At the r²SCAN level, a neutral vacant beryllium site in BeCdSe2 [I-42d] (32-atom host supercell) shows an average outward breathing displacement of the defect's nearest neighbours of 0.018 Å and a displacement d_max of the most displaced host atom of 0.080 Å.
At the HSE06 level, neutral arsenic on the indium site (site 2 of 3) in In3Al3P2As4 [P3m1] (48-atom host supercell) shows an average outward breathing displacement of the defect's nearest neighbours of 0.016 Å and a displacement d_max of the most displaced host atom of 0.138 Å.
According to r²SCAN, a neutral vacant silicon site in YPd2Si [P63/mmc] (32-atom host supercell) has an average outward breathing displacement of the defect's nearest neighbours of 0.053 Å and a displacement d_max of the most displaced host atom of 0.103 Å.
At the r²SCAN level, neutral germanium on the titanium site in TiPdGe [F-43m] (24-atom host supercell) shows an average outward breathing displacement of the defect's nearest neighbours of -0.015 Å and a displacement d_max of the most displaced host atom of 0.043 Å.
According to r2SCAN+D3(BJ), neutral tin on the sulfur site (site 1 of 2) in SnPt3S4Se4 [P-3m1] (36-atom host supercell) has an average outward breathing displacement of the defect's nearest neighbours of 0.074 Å and a displacement d_max of the most displaced host atom of 0.183 Å.
According to r²SCAN, a neutral Fe vacancy (4-fold site) in Fe5Al3B2 [P4/mbm] (40-atom cell) (remark: doubtful) has an average outward breathing displacement of the defect's nearest neighbours of -0.070 Å and a displacement d_max of the most displaced host atom of 0.113 Å.
According to r2SCAN+D3(BJ), neutral selenium on the sulfur site (site 1 of 6) in Hf4ZrS6Se4 [P3m1] (45-atom host supercell) has an average outward breathing displacement of the defect's nearest neighbours of 0.042 Å and a displacement d_max of the most displaced host atom of 0.049 Å.
At the r²SCAN level, a neutral Au-on-Nb antisite in NbRuAu [Cmcm] (36-atom cell) shows an average outward breathing displacement of the defect's nearest neighbours of 0.017 Å and a displacement d_max of the most displaced host atom of 0.099 Å.
According to r²SCAN, a neutral Cu vacancy in HfCu2Al [P63/mmc] (32-atom cell) has an average outward breathing displacement of the defect's nearest neighbours of -0.040 Å and a displacement d_max of the most displaced host atom of 0.188 Å.
According to r²SCAN, neutral molybdenum on the tungsten site (next to 12 Co, 1 Mo and 3 W) in NbW2MoCo8 [P3m1] (36-atom host supercell) has an average outward breathing displacement of the defect's nearest neighbours of 0.001 Å and a displacement d_max of the most displaced host atom of 0.015 Å.
At the r²SCAN level, a neutral vacant arsenic site (site 1 of 3) in In6PAs5 [R3] (24-atom host supercell) shows an average outward breathing displacement of the defect's nearest neighbours of -0.219 Å and a displacement d_max of the most displaced host atom of 0.749 Å.
At the r²SCAN level, a neutral vacant rubidium site (11-fold site) in Rb2CoI4 [P21/m] (28-atom host supercell) shows an average outward breathing displacement of the defect's nearest neighbours of 0.066 Å and a displacement d_max of the most displaced host atom of 0.271 Å.
According to r²SCAN, a neutral vacant silicon site (site 1 of 5) in Ge10Si5C [P1] (32-atom host supercell) has an average outward breathing displacement of the defect's nearest neighbours of -0.157 Å and a displacement d_max of the most displaced host atom of 0.600 Å.
According to r2SCAN+D3(BJ), a neutral Hf vacancy (next to 6 Se) in Hf3Se4Te2 [C2/m] (27-atom cell) has an average outward breathing displacement of the defect's nearest neighbours of 0.077 Å and a displacement d_max of the most displaced host atom of 0.126 Å.
According to r²SCAN, a neutral Se vacancy in La4As3Se [P2/c] (32-atom cell) has an average outward breathing displacement of the defect's nearest neighbours of 0.015 Å and a displacement d_max of the most displaced host atom of 0.024 Å.
According to r2SCAN+D3(BJ), a neutral vacant platinum site (site 1 of 2) in TaPt3Se8 [P-3m1] (36-atom host supercell) has an average outward breathing displacement of the defect's nearest neighbours of 0.084 Å and a displacement d_max of the most displaced host atom of 0.239 Å.